First-principles data

compound	case	method	remark	result
near-interface O vacancy in Al2O3/Ge(001)	0.4 Å into the amorphous Al2O3 from interface 1, the upper (001) face of Ge against Al2O3, total charge 0, reaction: among the atoms of the O vacancy + H2, a step that breaks Ge-H, Ge-H and Al-O and forms Ge-H, Ge-H, Ge-O, O-Al, Al-O and Al-H	r2SCAN+rVV10	one path at one site in one model; not checked against measurements	energy of the initial state with respect to the neutral site plus free H2 0.42 eV; relative energy of the final state (zero: separated neutral site and H2 gas molecule) 0.83 eV
hydrogen-terminated 4H-SiC(0001) surface with one H bonded to each topmost Si	reaction Si-H* + HfCl4 → Si-HfCl3* + HCl, 0.98 nm² cell	r2SCAN+rVV10	on the hexagonally stacked one of this polytype's two terraces	H–Cl separation at the saddle point for the bond that forms 1.34 Å; Hf–Si separation at the saddle point for the bond that forms 3.11 Å; dTS(Si–H) of the bond cleaved in the reaction 2.34 Å; lower bound on the imaginary frequency of the transition state 78 cm^-1